DFT results

Task: estimate the PBEsol+DMFT result for orthorhombic Ga3 Rh3 Ti3 V1 W2 in Imm2 (remark: not the ground state).
Answer: maximum PM-phase persistent d-shell moment 2.847 μB and maximum equal-time d-shell moment 3.143 μB

Task: estimate the MEAM (force field) result for tetragonal Fe1 Mn3 Ni2 in P4/mmm (+3% biaxial strain in the (110) plane, other dimensions held) (remark: without LO-TO splitting).
Answer: highest phonon wavenumber at q = 0 (without LO–TO splitting) 290 cm^-1

Task: estimate the PBEsol result for Cu3Au-type VPt3 (+1.5% uniaxial strain along [001]) (remark: doubtful).
Answer: avg. Fermi velocity vF 2.476 10⁵ m/s

Task: estimate the r2SCAN+SOC result for Sc4HfTiIr6 in C2/m (+0.5% biaxial strain in the (100) plane).
Answer: calculated energy gap 0.00 eV

Task: estimate the TM result for cubic Al1 Ca2 Nb1 O6 in Fm-3m.
Answer: direction-averaged hole mass mh (harmonic mean) 1.146 m_e

Q: What does PBEsol give for orthorhombic Ga1 K1 S3 in Cmc2_1?
A: The volume is 24.5 Å3/atom.

Q: What does PBEsol give for monoclinic Mg2 Nb1 O3 in C2/m?
A: The bulk modulus K is 201 GPa.

Q: What does vdW-DF-C09 give for KSnH in P21/m?
A: The lowest optical phonon frequency at Γ (imaginary shown as negative) is 73.72 cm^-1.

Q: What does HSE06 give for rhombohedral C2 Ge3 Si5 in R3m (at 8 GPa)?
A: The calculated energy gap is 0.00 eV.

Task: estimate the SCAN result for trigonal Br1 Fe1 Na1 O6 in P312.
Answer: direction-averaged hole mass mh (harmonic mean) 1.902 m_e and largest single-site spin moment (m_max) 1.665 μB

Q: What does HSE06 give for monoclinic B1 Ga1 P4 Sb2 in Pm?
A: The electron effective mass is 0.33 m_e.

Task: estimate the r2SCAN result for MgAg2GeS4 in I-4.
Answer: stiffness matrix element C33 73.60 GPa, stiffness matrix element C44 19.84 GPa, Poisson's ratio from the Hill-averaged bulk and shear moduli 0.378, isotropic aggregate VP 4.494 km/s, polycrystalline transverse sound velocity 1.993 km/s and θD from elastic constants 237.9 K